[optB88-vdW//r2SCAN+rVV10] clean (110) surface of tungsten, reaction [C4H9S]* + Mo(cht)(CO)3 → [C4H9S]Mo(cht)(CO)2* + CO (Mo(cht)(CO)3 = tricarbonyl(cycloheptatriene)molybdenum) at a full inhibitor layer of butanethiol (bound by BuSH → C4H9S* + ½ H2; 6.1 per nm²), 1.48 nm² cell (remark: not checked against measurements; from a constrained structure, not a true saddle): ΔETS (vs. separated reactants) = 7.65 eV
[rev-vdW-DF2//r2SCAN+rVV10] a-HfO2 slab with 6.7 surface OH per nm², reaction O-H* + ZnEt2 → O-ZnEt* + C2H6 (ZnEt2 = diethylzinc) at a full inhibitor layer of (dimethylamino)trimethylsilane (bound by SiMe3(NMe2) + H* → SiC3H9* + C2H7N; 2.5 per nm²), 1.19 nm² cell (remark: not checked against measurements; one patch of a glass that a learned potential made): ΔETS (vs. separated reactants) = 0.26 eV, activation energy from the adsorbed state = 0.72 eV, transition-state destabilization by the inhibitor (positive if raised), inhibited minus uninhibited surface at their respective best sites = 0.44 eV, final-state energy with products adsorbed, relative to reactants at infinite separation = -1.57 eV, reaction energy to the fully separated products, referenced to the separated reactants = -1.38 eV